Computed values

Compound  Space group  Theory  Result
Rb2MoO3(SeO3)  Pnma  r2SCAN  single-crystal elastic constant C44 11.1 GPa; single-crystal elastic constant C55 14.0 GPa; single-crystal elastic constant C66 22.9 GPa
BaSrBi4  Pm  r2SCAN+rVV10  single-crystal elastic constant C44 20.1 GPa; single-crystal elastic constant C55 16.9 GPa; single-crystal elastic constant C66 27.9 GPa; single-crystal elastic constant C15 -2.1 GPa; single-crystal elastic constant C25 -1.5 GPa; single-crystal elastic constant C35 0.1 GPa
C14H6Dy2K2O18  P-1  r2SCAN+rVV10  single-crystal elastic constant C11 91.6 GPa; single-crystal elastic constant C12 27.3 GPa; single-crystal elastic constant C13 17.8 GPa; single-crystal elastic constant C22 60.2 GPa; single-crystal elastic constant C23 19.5 GPa; single-crystal elastic constant C33 78.0 GPa
YCI  C2/m  r2SCAN+rVV10  single-crystal elastic constant C44 8.2 GPa; single-crystal elastic constant C55 9.9 GPa; single-crystal elastic constant C66 17.5 GPa; single-crystal elastic constant C15 -2.6 GPa; single-crystal elastic constant C25 0.5 GPa; single-crystal elastic constant C35 0.1 GPa